BiZr (Cmcm) by r2SCAN => ρ_calc 9.82 g/cm3, E_compound − E_competing phases -50 meV atom⁻¹, atomization energy per atom 4.45 eV/atom, DOS(EF) 0.63 per eV per atom
Ba2S4Ti (Pnma) by HSE06 => theoretical electronic band gap 2.98 eV
CrIr7N16 (P1) by r2SCAN => magnetization M 0.00 μB per atom
rutile NbO2, (100) slab by r2SCAN => F adsorption energy (r2SCAN) -1.981 eV
Cu2PrPt3 (P6/mmm) by RPBE (remark: −0.47 eV on another face) => RPBE adsorption energy of O 0.04 eV
cubic NTa by r2SCAN => ρ_calc 15.24 g/cm3, E_compound − E_competing phases 397 meV atom⁻¹, atomization energy per atom 7.33 eV/atom, DOS(EF) 0.37 per eV per atom [observed: density 15.6 g/cm³ (δ, fcc); NTa (hexagonal, P-62m): cohesive energy 7.8 eV per atom (atomization enthalpy at 298 K, thermochemical cycle)]
Sr2Pt2Ga (C2/c) by r2SCAN => ρ_calc 8.98 g/cm3, E_compound − E_competing phases -17 meV atom⁻¹, atomization energy per atom 4.50 eV/atom, DOS(EF) 0.24 per eV per atom
Ga4Sr (I4/mmm), temperature: 1200 by PET-MAD, by classical dynamics => mean αL (300–1200 K) from uMLIP molecular dynamics 25.4 ppm/K
perovskite GaLuO3 (Pnma) by r2SCAN => ρ_calc 9.12 g/cm3, E_compound − E_competing phases 35 meV atom⁻¹, atomization energy per atom 6.11 eV/atom [observed: GaLuO3 (phase not stated): density 8.8 g/cm³]
IrLaSi (P213), (100) slab by r2SCAN => specific surface energy 1.58 J/m²
CuO2 (P42/mnm) by r2SCAN => ρ_calc 5.71 g/cm3, atomization energy per atom 3.38 eV/atom, DOS(EF) 0.602 per eV per atom
LiNi2S2 (P-3m1) by r2SCAN => ρ_calc 4.42 g/cm3, E_compound − E_competing phases 90 meV atom⁻¹, atomization energy per atom 4.04 eV/atom, DOS(EF) 0.72 per eV per atom
Cu4CdZnGe2S8 (P-42m) by HSE06 => theoretical electronic band gap 1.62 eV
AlGe3Y2 (Pnma) by PBEsol => magnetization M 0.00 μB per atom
cubic NaO3W by r2SCAN => shear modulus of elasticity 114 GPa, elastic modulus (E) 294 GPa
In2Tm13 (P-1), (221) slab by r2SCAN => WF 3.56 eV
AgRhZr4 (P4/mmm), (001) slab by r2SCAN => H adsorption energy (r2SCAN) -0.949 eV
Ag15CdIn15S16Se16Sn (C2), spin-restricted by HSEsol => theoretical electronic band gap 0.69 eV
Nb2CAs MAX phase (P63/mmc), (10-12) surface by r2SCAN => WF 3.52 eV
Bi7Cs3Se12 (Cm) by r²SCAN+rVV10 => formation energy from the elements -0.72 eV/atom
Ho2Se3 (Fddd), (100) slab by r2SCAN => Ead (intact H2, r2SCAN) -0.17 eV
GaSe2 (P-1) by r²SCAN+D4 => magnetization M 0.00 μB per atom
orthorhombic CoGeMn, neutral cobalt monovacancy, Co-rich conditions by r2SCAN => energy of formation 0.89 eV
Ni2GaO4 (Fd-3m) by r2SCAN => max. atomic moment 1.34 μ_B, saturation magnetization 0.51 T, abs(P(EF)) 100 %, energy of the lowest non-ferromagnetic order relative to the ferromagnetic state 10 meV per magnetic atom